Calculated properties

formula & symmetry & system & functional & result \\
\hline
ZnAlAsS & R3m & - & AMSET without the carriers' screening of phonons (r2SCAN's bands fitted to HSE06's, with spin-orbit coupling) & ratio of POP to total scattering rate for electrons in the pristine crystal at T = 900 K 96 %; ratio of the maximum n-type power factor along the best axis to the worst-axis power factor at the same carrier concentration (AMSET, 900 K) 1.4; n-type PF_max at 900 K (AMSET, best axis) 17.0 μW/(cm K²); electrical conductivity σ calculated with AMSET for 10¹⁹ cm⁻³ electron doping at 900 K 84 S/cm; electron mobility at n = 10¹⁹ cm⁻³ and 900 K (AMSET) 52 cm² V⁻¹ s⁻¹ \\
ZrS2 & P-3m1 & - & AMSET without the carriers' screening of phonons (r2SCAN's bands fitted to HSE06's, with spin-orbit coupling) & ratio of POP to total scattering rate for electrons in the pristine crystal at T = 900 K 94 %; ratio of the maximum n-type power factor along the best axis to the worst-axis power factor at the same carrier concentration (AMSET, 900 K) 29.2; n-type PF_max at 900 K (AMSET, best axis) 34.9 μW/(cm K²); electrical conductivity σ calculated with AMSET for 10¹⁹ cm⁻³ electron doping at 900 K 9 S/cm; electron mobility at n = 10¹⁹ cm⁻³ and 900 K (AMSET) 5 cm² V⁻¹ s⁻¹ \\
Ag3VO4 & C2/c, No. 15 & - & AMSET without the carriers' screening of phonons (r2SCAN's bands fitted to HSE06's, with spin-orbit coupling) & ratio of POP to total scattering rate for electrons in the pristine crystal at T = 900 K 94 %; ratio of the maximum n-type power factor along the best axis to the worst-axis power factor at the same carrier concentration (AMSET, 900 K) 1.8; n-type PF_max at 900 K (AMSET, best axis) 7.0 μW/(cm K²); electrical conductivity σ calculated with AMSET for 10¹⁹ cm⁻³ electron doping at 900 K 3 S/cm; electron mobility at n = 10¹⁹ cm⁻³ and 900 K (AMSET) 2 cm² V⁻¹ s⁻¹ \\
ordered ZnTe0.5Se0.5 & R3m, No. 160 & - & AMSET without the carriers' screening of phonons (r2SCAN's bands fitted to HSE06's, with spin-orbit coupling) & ratio of POP to total scattering rate for electrons in the pristine crystal at T = 900 K 95 %; ratio of the maximum n-type power factor along the best axis to the worst-axis power factor at the same carrier concentration (AMSET, 900 K) 1.3; n-type PF_max at 900 K (AMSET, best axis) 6.1 μW/(cm K²); electrical conductivity σ calculated with AMSET for 10¹⁹ cm⁻³ electron doping at 900 K 123 S/cm; electron mobility at n = 10¹⁹ cm⁻³ and 900 K (AMSET) 77 cm² V⁻¹ s⁻¹ \\
Mo2SbAs3O12 & Pm, No. 6 & - & AMSET without the carriers' screening of phonons (r2SCAN's bands fitted to HSE06's, with spin-orbit coupling) & ratio of POP to total scattering rate for electrons in the pristine crystal at T = 900 K 67 %; ratio of the maximum n-type power factor along the best axis to the worst-axis power factor at the same carrier concentration (AMSET, 900 K) 146.7; n-type PF_max at 900 K (AMSET, best axis) 3.7 μW/(cm K²); electrical conductivity σ calculated with AMSET for 10¹⁹ cm⁻³ electron doping at 900 K 2 S/cm; electron mobility at n = 10¹⁹ cm⁻³ and 900 K (AMSET) 1 cm² V⁻¹ s⁻¹ \\
Cd3Te2S & Cmc2_1, No. 36 & temperature: 900, bands: hse06, carriers: electrons, doping: 19 & AMSET without the carriers' screening of phonons (r2SCAN's bands fitted to HSE06's, with spin-orbit coupling) & ratio of POP to total scattering rate for electrons in the pristine crystal at T = 900 K 94 %; 1/τ_POP (electrons, pure crystal, 900 K) 118.8 per ps; electrical conductivity σ calculated with AMSET for 10¹⁹ cm⁻³ electron doping at 900 K 127 S/cm; thermoelectric power from AMSET for 10¹⁹ electrons/cm³ at 900 K -188 μV K⁻¹ \\
Zn5In2Te8 & I-4m2, No. 119 & - & AMSET without the carriers' screening of phonons (r2SCAN's bands fitted to HSE06's, with spin-orbit coupling) & ratio of POP to total scattering rate for electrons in the pristine crystal at T = 900 K 96 %; ratio of the maximum n-type power factor along the best axis to the worst-axis power factor at the same carrier concentration (AMSET, 900 K) 1.1; n-type PF_max at 900 K (AMSET, best axis) 11.7 μW/(cm K²); electrical conductivity σ calculated with AMSET for 10¹⁹ cm⁻³ electron doping at 900 K 94 S/cm; electron mobility at n = 10¹⁹ cm⁻³ and 900 K (AMSET) 59 cm² V⁻¹ s⁻¹ \\
CdSiN2 & Pna2_1, No. 33 & - & AMSET without the carriers' screening of phonons (r2SCAN's bands fitted to HSE06's, with spin-orbit coupling) & ratio of POP to total scattering rate for electrons in the pristine crystal at T = 900 K 97 %; ratio of the maximum n-type power factor along the best axis to the worst-axis power factor at the same carrier concentration (AMSET, 900 K) 1.4; n-type PF_max at 900 K (AMSET, best axis) 4.5 μW/(cm K²); electrical conductivity σ calculated with AMSET for 10¹⁹ cm⁻³ electron doping at 900 K 30 S/cm; electron mobility at n = 10¹⁹ cm⁻³ and 900 K (AMSET) 19 cm² V⁻¹ s⁻¹ \\